First-principles data

rubidium telluride (Rb2Te) [Fm-3m], keeping the Rb2Se lattice
functional: DFT-LDA
computed energy gap: 1.97 eV
lab value: unstrained Rb2Te (phase not stated): band gap 3.3 eV

beta-quartz silica, under uniaxial strain of +1% in the [1-100] direction
functional: AM05
remark: doubtful
hole conductivity effective mass (directional harmonic mean): 2.474 m0

lanthanum monoxide (LaO) [Fm-3m]
functional: GGA-PBE
average DOS within approximately ±0.2 eV of the Fermi level: 0.503 states/eV per atom
average Fermi velocity: 6.954 10⁵ m/s

TiO2 [P3121], -0.5% uniaxial strain along [11-20]
functional: GGA-PBE
remark: doubtful
hole conductivity effective mass (directional harmonic mean): 1.697 m0
lab value: unstrained TiO2 (anatase, I41/amd): hole mass 0.8 m_e

Sr2LuNbO6 [P4/mmm]
functional: SevenNet-l3i5 (machine-learned potential)
volume: 14.5 Å³ per atom

ScYN2 [P4/mmm]
functional: r²SCAN
remark: doubtful
electron effective mass: 0.23 m0

AlBP2 [Pmm2]
functional: optB86b-vdW
hole conductivity effective mass (directional harmonic mean): 0.522 m0

MgBrI [P3m1], under uniaxial strain of +1.6% in the [11-20] direction
functional: DFT-LDA
ΔE vs. the undeformed cell: 1.032 meV per atom
uniaxial stress (tension positive): 0.768 GPa

MnFePt2Ni4 [C2/m], +1.5% uniaxial strain along [001]
functional: GGA-PBEsol
computed energy gap: 0.00 eV

CoRu3Si8 [R-3m], keeping the CoNi3Si8 lattice
functional: GGA-PBE
computed energy gap: 0.00 eV

titanium monosilicide (TiSi) [F-43m], pressurized to 12 GPa
functional: RPBE
remark: without LO-TO splitting
ω_max(Γ): 373 cm-1

ordered GaP0.625As0.375 [Pm]
functional: SevenNet-0+D3(BJ) (machine-learned potential)
formation energy per atom: -0.37 eV per atom